{"compound": "Ru(dmbd)(CO)3 adsorbed on Ru(0001) precovered with 10.1 H per nm²", "system": "1.59 nm² cell, dmbd: 2,3-dimethylbutadiene", "method": "rev-vdW-DF2", "remark": "this method missed its lab check on clean surfaces; a ligand is bound by another atom than usual; an adsorbed state may be short-lived; the search may have missed a lower arrangement of the layer", "adsorption energy relative to that on the clean surface (positive = destabilized) [eV]": 0.64}
{"compound": "Cp adsorbed on Mo(110) precovered with 11.4 O per nm²", "system": "1.75 nm² cell", "method": "r²SCAN+rVV10//rev-vdW-DF2", "remark": "the same calculation in rev-vdW-DF2 missed its lab check on clean surfaces; the layer has a lower arrangement that the search missed; the clean surface's cell may differ in width", "adsorption energy relative to that on the clean surface (positive = destabilized) [eV]": 0.89}
{"compound": "Al(C2H5)3 adsorbed on Al-terminated θ-CuAl2(001) precovered with 2.2 acac per nm²", "system": "1.83 nm² cell, acac: acetylacetonate", "method": "rev-vdW-DF2", "remark": "this method missed its lab check on clean surfaces; the surface itself rearranges; the layer rearranges into a higher form than its reference, and a lower one may exist; the layer has a lower arrangement that the search missed; the clean surface's cell may differ in width; it binds differently on the clean surface", "adsorption energy relative to that on the clean surface (positive = destabilized) [eV]": 0.39}
{"compound": "PF3 adsorbed on Al-terminated RuAl(100) precovered with 7.4 Al per nm²", "system": "1.07 nm² cell", "method": "optB88-vdW//rev-vdW-DF2", "remark": "the same calculation in rev-vdW-DF2 missed its lab check on clean surfaces; an adsorbate has partly split; an adsorbed state may be short-lived", "adsorption energy relative to that on the clean surface (positive = destabilized) [eV]": 1.25}